Task: estimate the PBEsol result for B4 Mn1 W2 (001) (space group Immm).
Answer: WF 5.0 eV

Task: estimate the r2SCAN result for B2 Ni2 Tc1 (013) (space group Pmmn) (nonmagnetic calculation).
Answer: WF 5.0 eV

Task: estimate the r2SCAN result for C2 Cr2 Nb1 (011̄2) (space group P3̄m1).
Answer: WF 4.1 eV

Task: estimate the r2SCAN result for Au1 Ni2 Pd2 (011̄1) (space group P3̄m1).
Answer: WF 5.0 eV